DFT results

Calculations on monoclinic CsNI (C2/m) with r²SCAN shifted to the HSE06 gap + spin-orbit coupling yield a refractive index (589 nm, nearly ⊥ bc plane) of 1.59, a real part of the refractive index for E ∥ b at 589 nm of 1.62 and a n(589 nm) at 5° from c of 1.65.
Calculations on scheelite-type lithium scandium tetrafluoride with r²SCAN shifted to the HSE06 gap yield an ordinary refractive index at 589 nm of 1.53 and a refractive index n in the crystallographic c direction at λ = 589 nm of 1.54.
Calculations on LiGaSi2O6 clinopyroxene (C2/c) with r²SCAN shifted to the HSE06 gap yield a real part of the refractive index for E ∥ b at 589 nm of 1.68, a refractive index (589 nm, nearly ⊥ bc plane) of 1.68 and a n(589 nm) at 7° from c of 1.69.
Calculations on BaPaTaS6 (P-31c) with r²SCAN+rVV10 shifted to the HSE06 gap yield an ordinary refractive index at 589 nm of 3.02 and a refractive index n in the crystallographic c direction at λ = 589 nm of 2.73.
Calculations on Rb2KPb2F7 (C2/m) with r²SCAN shifted to the HSE06 gap yield a real part of the refractive index for E ∥ b at 589 nm of 1.60, a n(589 nm) for E ⊥ bc of 1.61 and a refractive index n in the crystallographic c direction at λ = 589 nm of 1.62.
Calculations on YTaS4 (C2/c) with r²SCAN+rVV10 shifted to the HSE06 gap yield a real part of the refractive index for E ∥ b at 589 nm of 2.90, a n(589 nm, E ⊥ ab) of 2.92 and a refractive index na at 589 nm of 3.23.
With r²SCAN shifted to the HSE06 gap, we obtain for trigonal Cs2CeF6 (P-3m1) an ordinary refractive index at 589 nm of 1.56 and a refractive index n in the crystallographic c direction at λ = 589 nm of 1.53.
With r²SCAN+rVV10 shifted to the HSE06 gap, we obtain for monoclinic LiAcI4 (C2/m) a refractive index at 589 nm in a direction 13° from the a axis of 2.02, a real part of the refractive index for E ∥ b at 589 nm of 2.05 and a n(589 nm) at 15° from c of 2.10.
Calculations on KGaCr2O8 (P-3) with r²SCAN shifted to the HSE06 gap yield an ordinary refractive index at 589 nm of 2.10 and a refractive index n in the crystallographic c direction at λ = 589 nm of 2.14.
Calculations on triclinic C16H13CuIN2P (P-1) with r²SCAN+rVV10 shifted to the HSE06 gap yield a refractive index n at 42° from [010] (λ = 589 nm) of 1.91, a refractive index at 589 nm in a direction 34° from the a axis of 2.02 and a n(589 nm) at 29° from c of 2.08.
With r²SCAN shifted to the HSE06 gap, we obtain for trigonal Na2Ta2SeS3 (P3m1) an ordinary refractive index at 589 nm of 4.90 and a refractive index n in the crystallographic c direction at λ = 589 nm of 3.14.
Calculations on RbKNa2O2 (P-3m1) with r²SCAN shifted to the HSE06 gap yield an ordinary refractive index at 589 nm of 1.71 and a refractive index n in the crystallographic c direction at λ = 589 nm of 1.85.
Calculations on triclinic C13H16BF2NO3 (P1) with r²SCAN+rVV10 shifted to the HSE06 gap yield a refractive index at 589 nm in a direction 19° from the a axis of 1.55, a refractive index n at 52° from [010] (λ = 589 nm) of 1.86 and a n(589 nm) at 40° from c of 2.01.
With r²SCAN shifted to the HSE06 gap, we obtain for orthorhombic silver tungsten oxide (Pnnm) a refractive index na at 589 nm of 2.49, a real part of the refractive index for E ∥ b at 589 nm of 2.32 and a refractive index n in the crystallographic c direction at λ = 589 nm of 2.33.
Calculations on orthorhombic HgCdGeO4 (Cmcm) with r²SCAN shifted to the HSE06 gap yield a refractive index na at 589 nm of 2.04, a real part of the refractive index for E ∥ b at 589 nm of 2.13 and a refractive index n in the crystallographic c direction at λ = 589 nm of 2.22.
With r²SCAN shifted to the HSE06 gap + spin-orbit coupling, we obtain for rhombohedral RbBiTeSe (R3m) an ordinary refractive index at 589 nm of 3.87 and a refractive index n in the crystallographic c direction at λ = 589 nm of 3.65.
Calculations on AgPS4 (P-1) with r²SCAN+rVV10 shifted to the HSE06 gap yield a refractive index at 589 nm in a direction 31° from the a axis of 2.30, a refractive index n at 53° from [010] (λ = 589 nm) of 2.67 and a n(589 nm) at 38° from c of 5.21.
Calculations on orthorhombic AgRhSnS4 (Imma) with r²SCAN shifted to the HSE06 gap yield a refractive index na at 589 nm of 3.71, a real part of the refractive index for E ∥ b at 589 nm of 3.90 and a refractive index n in the crystallographic c direction at λ = 589 nm of 3.70.
Calculations on monoclinic CsEuVS4 (P2_1/m) with r²SCAN+rVV10 shifted to the HSE06 gap yield a refractive index at 589 nm in a direction 40° from the a axis of 2.00, a real part of the refractive index for E ∥ b at 589 nm of 2.28 and a n(589 nm) at 21° from c of 2.34.
Calculations on Y2(CN2)3 (C2/m) with r²SCAN shifted to the HSE06 gap yield a real part of the refractive index for E ∥ b at 589 nm of 1.80, a refractive index at 589 nm in a direction 4° from the a axis of 1.85 and a refractive index n for 589 nm light polarised almost normal to the a–b plane of 2.64.
Calculations on monoclinic CdSb2Se4 (C2/m) with r²SCAN+rVV10 shifted to the HSE06 gap yield a refractive index at 589 nm in a direction 20° from the a axis of 3.78, a n(589 nm) at 30° from c of 4.13 and a real part of the refractive index for E ∥ b at 589 nm of 5.05.
With r²SCAN+rVV10 shifted to the HSE06 gap, we obtain for monoclinic Sr2CaPbS4 (P2/m) a refractive index at 589 nm in a direction 5° from the a axis of 2.47, a real part of the refractive index for E ∥ b at 589 nm of 2.50 and a refractive index n for 589 nm light polarised almost normal to the a–b plane of 2.50.
Calculations on tetragonal K2MgGeSe4 (I-42m) with r²SCAN+rVV10 shifted to the HSE06 gap yield an ordinary refractive index at 589 nm of 2.30 and a refractive index n in the crystallographic c direction at λ = 589 nm of 2.45.
Calculations on monoclinic C10H12N2O5S (P2_1) with r²SCAN+rVV10 shifted to the HSE06 gap yield a refractive index at 589 nm in a direction 42° from the a axis of 1.65, a real part of the refractive index for E ∥ b at 589 nm of 1.72 and a n(589 nm) at 39° from c of 1.79.
With r²SCAN+rVV10 shifted to the HSE06 gap, we obtain for triclinic C16H18N4O2 (P-1) a refractive index n at 14° from [010] (λ = 589 nm) of 1.55, a refractive index at 589 nm in a direction 26° from the a axis of 1.88 and a n(589 nm) at 26° from c of 1.91.
Calculations on Li3GaSiO5 (Pna21) with r²SCAN shifted to the HSE06 gap yield a refractive index na at 589 nm of 1.65, a real part of the refractive index for E ∥ b at 589 nm of 1.64 and a refractive index n in the crystallographic c direction at λ = 589 nm of 1.65.
With r²SCAN+rVV10 shifted to the HSE06 gap, we obtain for monoclinic silicon diselenide (P2_1/c) a refractive index n for 589 nm light polarised almost normal to the a–b plane of 2.36, a refractive index at 589 nm in a direction 8° from the a axis of 2.46 and a real part of the refractive index for E ∥ b at 589 nm of 2.53.
Calculations on triclinic C26H32N4NiO4P2S4 (P-1) with r²SCAN+rVV10 shifted to the HSE06 gap yield a n(589 nm) at 40° from c of 1.72, a n(589 nm) at 62° from c of 1.83 and a refractive index n at 27° from [010] (λ = 589 nm) of 1.94.
Calculations on monoclinic Ir3Si5 (P2_1/c) with r²SCAN shifted to the HSE06 gap yield a refractive index at 589 nm in a direction 13° from the a axis of 4.86, a real part of the refractive index for E ∥ b at 589 nm of 5.07 and a n(589 nm) at 13° from c of 5.27. In the lab, Ir3Si5 (P21/c) shows a refractive index of 3.581 (at 619.9 nm, polycrystalline film, spectroscopic ellipsometry).
With r²SCAN shifted to the HSE06 gap, we obtain for orthorhombic PbCuScSe3 (Cmcm) a refractive index na at 589 nm of 3.93, a real part of the refractive index for E ∥ b at 589 nm of 3.76 and a refractive index n in the crystallographic c direction at λ = 589 nm of 3.99.
With r²SCAN+rVV10 shifted to the HSE06 gap, we obtain for monoclinic KTlSnSe2 (C2/m) a n(589 nm) at 7° from c of 2.88, a real part of the refractive index for E ∥ b at 589 nm of 2.88 and a refractive index (589 nm, nearly ⊥ bc plane) of 3.07.
Calculations on orthorhombic Ra3PuSe7 (Imm2) with r²SCAN+rVV10 shifted to the HSE06 gap yield a refractive index na at 589 nm of 2.64, a real part of the refractive index for E ∥ b at 589 nm of 2.13 and a refractive index n in the crystallographic c direction at λ = 589 nm of 2.49.